First-principles data

Calculations on Ni₁₂GeSb₃ [P4/mmm, no. 123] with r²SCAN yield a shear elastic modulus of 61 GPa and a Young's modulus of elasticity of 165 GPa.
Calculations on LaYCoAlO₆ [P2₁, no. 4] with r²SCAN yield a shear elastic modulus of 112 GPa and a Young's modulus of elasticity of 284 GPa.
Calculations on Na₃Lu₂In(P₂S₆)₃ [C2, no. 5] (spin-unpolarized) with r²SCAN+rVV10 yield an average volume per atom of 22.8 A^3/atom.
Calculations on RbCu2PaS4 [C2/m] with HSE yield a calculated minimum direct band gap of 2.10 eV and a calculated band gap including spin-orbit coupling of 1.73 eV.
Calculations on ordered Rb₀.₅Na₀.₅DyO₂ [P6₃mc, no. 186] with r²SCAN yield a donor level depth EC − ED (hydrogenic model) of 45.54 meV, a donor Bohr radius of 11.2 Å and a static relative permittivity εr screening a point charge of 14.0.
With r²SCAN, we obtain for Pd₂PtSb₃ [P6₃22, no. 182] a ΔEf of -0.43 eV atom⁻¹.
With r²SCAN+rVV10, we obtain for GdSnMoI₇O₂₄ [P1, no. 1] a shear elastic modulus of 16 GPa and a Young's modulus of elasticity of 41 GPa.
With r²SCAN+U, we obtain for Li₂Ni₂(SO₄)₃ [Cc, no. 9] a magnetization M of 0.00 Bohr magnetons per atom.
With r²SCAN, we obtain for YNb₃O₆ [P6₃/mcm, no. 193] a magnetization M of 0.00 Bohr magnetons per atom.
With r²SCAN, we obtain for CsTa₂₆Nb₄S₄ [I4/mmm, no. 139] a Wulff shape elongation of 1, a flatness of the Wulff polyhedron of 7.17, a Wulff area fraction of the main facet family of 80 %, a Wulff-shape surface energy Σγ_hkl A_hkl/ΣA_hkl of 0.63 J/m^2, a formation energy of a 5 nm nanoparticle of -0.127 eV atom⁻¹ and a Wulff shape sphericity Ψ of 0.52.
Calculations on a (100)-oriented surface of Ni₇RhAs₇Se₈S [P1, no. 1] (slab: large) with the study of adsorption in BEEF-vdW (on RPBE's structures) yield a Bayesian error estimate σ for the adsorption energy of hydrogen (BEEF-vdW) of 0.08 eV, a Bayesian error estimate σ for the adsorption energy of sulfur (BEEF-vdW) of 0.21 eV and a BEEF-vdW ensemble standard deviation of E_ads(H) − E_ads(S) of 0.19 eV.
Calculations on a (010)-oriented surface of Sm₂SiO₄(SeO₄) [P-1, no. 2] with r²SCAN+rVV10 yield a specific surface energy of 0.67 J/m^2.
With r²SCAN, we obtain for InGaO₃ [C2/c, no. 15] a ΔEf of -1.97 eV atom⁻¹.
With r²SCAN, we obtain for BaTaF₆ [R-3, no. 148] a B0 of 36 GPa.
Calculations on FePtGa [P6₃/mmc, no. 194] with r²SCAN yield a maximum on-site magnetic moment of 3.16 μ_B, a saturation magnetisation μ_0M_s of 0.85 T, an abs((N_↑ − N_↓)/(N_↑ + N_↓)) at EF of 47 % and an energy change from FM to the most stable non-FM ordering of 39 meV per magnetic atom.
Calculations on CsRbSiTe₃ [C2/m, no. 12] with r²SCAN+rVV10 yield a Wulff-shape surface energy Σγ_hkl A_hkl/ΣA_hkl of 0.20 J/m^2, a Wulff area fraction of the main facet family of 43 %, a flatness of the Wulff polyhedron of 1.22, a Wulff shape elongation of 1.21, a Wulff shape sphericity Ψ of 0.90 and a formation energy of a 5 nm nanoparticle of -0.749 eV atom⁻¹.